Compound & System & Theory & Remark & Result \\
\hline
In-Ga-Zn oxide (amorphous, 2:3:1 metal atomic ratio) & O atom (bonded to 2 Ga and 2 Zn; 3.03 Å from the defect) at an O vacancy holding two H (charge 0; as two H on metals; the missing O was bonded to 2 In and 2 Ga; nearest metals Ga at 2.2 Å, In at 2.3 Å, In at 2.4 Å, Ga at 2.5 Å and In at 3.4 Å) & LAK on r2SCAN geometries & such values missed their lab check; a learned potential made the glass & ¹⁷O NMR quadrupolar coupling parameter C_Q 3.43 MHz \\
single iridium adatom at an A-type step, with its square microfacet, on Hf(0001) & - & RPBE & the program warned about an electronic state; the slab's magnetism may be an artefact & energy at the lower step edge relative to the terrace -0.644 eV \\